Calculated properties

ScHgRbF6 (P312, trigonal) | DFT (PBEsol) | E_f: -2.86 eV atom⁻¹
HfInNaF6 (P312, trigonal) | PET-MAD-S 1.6 (machine-learned potential) | Hill shear modulus: 8.86 GPa | polycrystalline Young's modulus (Hill): 23.80 GPa | C11: 43.08 GPa | C12: 29.46 GPa | C13: 13.63 GPa | C33: 35.09 GPa
Al3Au2 (P-3m1, trigonal), on the lattice of Pt2Al3 | r2SCAN+D3(BJ) | mean density of states in a window of roughly ±0.2 eV centred on E_F: 0.214 states/eV per atom | Drude plasma energy ħω_p averaged over directions: 6.377 eV | intraband plasma frequency ω_p (E ∥ ab): 6.744 eV | Drude plasma energy ħω_p along the c axis: 5.571 eV | directionally averaged resistivity–mean free path product: 13.51 10⁻¹⁶ Ω m² | ρλ perpendicular to the c-axis: 12.16 10⁻¹⁶ Ω m²
La2PtCu (Amm2), -2.4% biaxial strain in the (100) plane | DFT (PBEsol) (remark: without LO-TO splitting) | highest-frequency Γ mode without LO–TO splitting: 144 cm⁻¹
NbTaGe (I4mm, tetragonal) | r2SCAN meta-GGA | density ρ: 11.25 g/cm^3 | avg. NN distance r_NN: 2.818 Å | unit-cell parameter a: 3.430 Å | unit cell dimension c: 8.692 Å | average distance from the Ge site to its 10 nearest neighbors: 2.837 Å
In2CdGeAs4 (I-42m, tetragonal) | HISS+SOC | computed electronic band gap: 0.76 eV
Al2Ni3AgHf2 (P-4m2, tetragonal) | r2SCAN-L | volume per atom: 14.8 Å^3/atom
AgIrTi4 (P4/mmm, tetragonal) | DFT (PBEsol) | mean density of states in a window of roughly ±0.2 eV centred on E_F: 0.533 states/eV per atom
Ga5P4Sb (Imm2, orthorhombic) | GFN1-xTB (tight binding) | volume per atom: 23.6 Å^3/atom
ZnHg6S2Se5 (R3m, rhombohedral), +3.38% shear strain between [0001] and [1-100] | HSE06 hybrid DFT | strain energy E_s: 1.582 meV/atom | shear stress: 0.544 GPa
Ta6NiPt3 (Amm2), +0.75% biaxial strain in the (100) plane | PET-OMat-S (machine-learned potential) | strain energy E_s: 2.201 meV/atom | avg. in-plane stress (+ = tension): 2.762 GPa
RhAsSe (P213, cubic) | PET-OMAD-S+D3(BJ) (machine-learned potential) | E_f: -0.62 eV atom⁻¹
BiAlCdS (R3m, rhombohedral) | PET-OMAD-S (machine-learned potential) | C44: 13.27 GPa | ν_VRH: 0.333 | polycrystalline longitudinal sound velocity: 3.492 km s⁻¹ | shear sound speed (polycrystalline): 1.746 km s⁻¹ | Debye temperature derived from elastic moduli: 191.8 K
ZnCdRb2F6 (Fm-3m, cubic) | GAM | static dielectric constant ε_0: 9.2
TiHfSi (Fmmm, orthorhombic) | HSE06 hybrid DFT | volume per atom: 17.0 Å^3/atom
Ba3S2Te (P-3m1, trigonal) | DFT (PBEsol) | density ρ: 4.803 g/cm^3 | avg. NN distance r_NN: 3.231 Å | unit-cell parameter a: 4.605 Å | unit cell dimension c: 11.37 Å | average distance from the Ba site to its 6 nearest neighbors: 3.267 Å
In2Pd3 (I4/mmm, tetragonal), on the lattice of Pd3Al2 | r2SCAN meta-GGA | lowest zone-center optical phonon frequency (negative if imaginary): 128.5 cm⁻¹
L21 TiMnCo2 | DFT (PBEsol) | lowest zone-center optical phonon frequency (negative if imaginary): 224.8 cm⁻¹
TiMnRhSi (F-43m) | DFT (PBEsol) | hole effective mass (harmonic mean over directions): 0.324 mₑ | Hill shear modulus: 122.9 GPa | polycrystalline Young's modulus (Hill): 315.4 GPa | C11: 429.3 GPa | C12: 148.9 GPa
SnAgZr (I4mm, tetragonal), on the lattice of ZrAgAl | r2SCAN+D3(BJ)-ATM | mean density of states in a window of roughly ±0.2 eV centred on E_F: 0.487 states/eV per atom | average Fermi velocity: 5.177 10⁵ m/s | Drude plasma energy ħω_p averaged over directions: 4.787 eV | intraband plasma frequency ω_p (E ∥ ab): 5.326 eV | Drude plasma energy ħω_p along the c axis: 3.468 eV | directionally averaged resistivity–mean free path product: 12.79 10⁻¹⁶ Ω m²
GaAgScLi (I-4m2, tetragonal) | DFT (PBEsol) | maximum zone-centre vibrational frequency of the computational cell: 387.2 cm⁻¹
InAl3NP3 (Cm, monoclinic) | DFT (PBEsol) | E_f: -0.52 eV atom⁻¹
RbCd4P2Bi (R-3m, rhombohedral) | r2SCAN meta-GGA | E_f: -0.24 eV atom⁻¹
Ga2InAu (P4/mmm, tetragonal), on the lattice of AuInSn2 | vdW-DF2 (remark: doubtful) | average Fermi velocity: 6.337 10⁵ m/s